Simulation summary

We ran SG4 on the (11-20) surface plane of CaMgAu4In2 in R-3m, #166 (11.9 Å thick film) (remark: doubtful: it includes the strain energy of another functional's geometry) and found that its surface formation energy is 0.87 J/m^2.
We ran PET-OMat-S (machine-learned potential) on the (110) surface plane of Sc3HfCu2 in P4/mmm, #123 (4.5 Å thick film) and found that its surface formation energy is 1.08 J/m^2.
When the (110) surface of Au3InSb2 in I4/mmm (8.4 Å film) is calculated with PBEsol, the surface formation energy is 0.45 J/m^2.
When the (101) surface plane of Sc5Au4In in P4/mmm, #123 (6.6 Å thick film) is calculated with r2SCAN+SOC (remark: doubtful: it includes the strain energy of another functional's geometry), the surface formation energy is 1.44 J/m^2.
We ran r2SCAN on the (010) surface plane of MgTi4N5 in Immm, #71 (8.4 Å thick film) and found that its surface formation energy is 1.35 J/m^2.
When the (001) surface plane of Sc2IrO6 in P42/mnm, #136 (4.7 Å thick film) is calculated with HSE06 (remark: doubtful: it includes the strain energy of another functional's geometry), the surface formation energy is 1.67 J/m^2.
We ran PBEsol on the (10-10) surface plane of Sc4Rh2CuZn in R-3m, #166 (6.6 Å thick film) and found that its surface formation energy is 1.66 J/m^2.
When the (001) surface of MnP-type NiSi in Pnma (8.3 Å film) is calculated with r2SCAN, the surface formation energy is 2.04 J/m^2.
When the (100) surface plane of BaAu3Si in I4mm, #107 (4.7 Å thick film) is calculated with HSE06 (remark: doubtful: it includes the strain energy of another functional's geometry), the surface formation energy is 0.66 J/m^2.
In the lab, Al (Fm-3m) shows a mean surface energy of 0.98 J/m² (crystal-vapor). We ran rSCAN on the (001) surface of Al in Fm-3m (6.0 Å film) (remark: doubtful: it includes the strain energy of another functional's geometry) and found that its surface formation energy is 1.06 J/m^2.
We ran LDA on the (100) surface plane of YCuBC in P4/nmm, #129 (7.1 Å thick film) (remark: doubtful: it includes the strain energy of another functional's geometry) and found that its surface formation energy is 2.21 J/m^2.
We ran r2SCAN+rVV10 on the (11-20) surface plane of TaCrGaC in P-3m1, #164 (6.0 Å thick film) (remark: doubtful: it includes the strain energy of another functional's geometry) and found that its surface formation energy is 2.49 J/m^2.